First-principles data

At the PET-OMat-S (machine-learned potential) level, TaVNi₆ (P2₁/m, monoclinic) (2/2 superlattice) shows a volume of 11.7 Å³/atom.

At the LDA level, Zn₂SeS (P4/mmm, tetragonal) (3/3 superlattice) shows a volume of 17.0 Å³/atom.

At the PBEsol level, MoCoRhGa (P4/nmm, tetragonal) (1/1 superlattice) shows a volume of 13.1 Å³/atom.

At the PET-OMat-S (machine-learned potential) level, Ca₂Pd₂Ga (Fdd2, orthorhombic) shows a volume of 22.1 Å³/atom.

According to HSE06, RbCs2Cu3P2 (R-3m) has a volume of 29.0 Å³/atom.

At the r2SCAN level, CdHgTe₂ (P3m1, trigonal) (3/3 superlattice) shows a volume of 35.5 Å³/atom.

According to SevenNet-0 (machine-learned potential), GdErB₃C₂ (Pmmm, orthorhombic) (2/2 superlattice) has a volume of 12.1 Å³/atom.

According to PET-OMat-S (machine-learned potential), TaNbMo₂C₂ (P3m1, trigonal) has a volume of 13.3 Å³/atom.